Simulation summary

- tetragonal Cu₃In₃Ni₂Pd₄ in I4/mmm, (114) slab, ISPIN = 1: DFT-r2SCAN surface energy 1.45 J/m2
- hexagonal ReSi₄V in P6₄22, (112̄2) slab: DFT-r2SCAN surface energy 1.95 J/m2